Simulation summary

When YBe3O3F3 (space group R3, No. 146) (temperature: 300, grain: 20) is calculated with r²SCAN, the lattice thermal conductivity along the c axis at 300 K (BTE, r2SCAN) is 6.66 W/m-K.

We ran r2SCAN+D4 on 2H-WTe2 (space group P63/mmc) (temperature: 300) and found that its lattice thermal conductivity along the c axis at 300 K (BTE, r2SCAN) is 1.50 W/m-K.

When BeZnSnGeP4 (space group I-4) (temperature: 300) is calculated with r²SCAN, the lattice thermal conductivity along the c axis at 300 K (BTE, r2SCAN) is 28.20 W/m-K and the lattice thermal conductivity enhancement on isotopic purification at 300 K (r2SCAN) is 9.6 %.

When ScRh3O6 (space group R3, No. 146) (temperature: 300, grain: 20) is calculated with r²SCAN, the lattice thermal conductivity along the c axis at 300 K (BTE, r2SCAN) is 30.01 W/m-K.

When NaGaSb4 (space group Pnma, No. 62) (temperature: 300) is calculated with r2SCAN+rVV10, the lattice thermal conductivity along the c axis at 300 K (BTE, r2SCAN) is 0.41 W/m-K.

We ran r²SCAN on Ca3As2O6 (space group P21/c) (temperature: 300) and found that its lattice thermal conductivity along the c axis at 300 K (BTE, r2SCAN) is 1.29 W/m-K.

When Ru2ZnIn4Sn (space group P42/m, No. 84) (temperature: 300) is calculated with r²SCAN, the lattice thermal conductivity along the c axis at 300 K (BTE, r2SCAN) is 3.12 W/m-K.

When CsVW2S6 (space group P-62m) (temperature: 300) is calculated with r2SCAN+rVV10, the lattice thermal conductivity along the c axis at 300 K (BTE, r2SCAN) is 0.91 W/m-K.